Simulation summary

AgGa₃Sc₆ (P2₁/m)
functional: DFT-r2SCAN
ρλ figure of merit along the worst transport axis: 42.0 ×10⁻¹⁶ Ω m²
degree of transport spin polarisation: -8 %

Co₄MnTa (F4̄3m)
functional: DFT-r2SCAN
bulk elastic modulus: 199 GPa

Rb₃S₆Th₂Tl (C2/m)
functional: r²SCAN+rVV10 shifted to the HSE06 gap
computed onset–gap separation (E_onset − E_gap): 0.75 eV
direct-transition absorption onset at α = 10 × 10⁴ cm⁻¹: 3.16 eV
direct absorption coefficient at 589 nm: 0.00 per μm
limiting efficiency of a 0.5-micrometre-thick solar cell based on the direct absorption spectrum: 5.0 %

Ba2ZnSn (P21/m)
functional: DFT-r2SCAN
imaginary part of the interband dielectric function at 0.5 eV: 17
imaginary part of the interband dielectric function at 0.75 eV: 14
imaginary part of the interband dielectric function at 1 eV: 19
imaginary part of the interband dielectric function at 1.25 eV: 21
imaginary part of the interband dielectric function at 1.5 eV: 18
imaginary part of the interband dielectric function at 2 eV: 13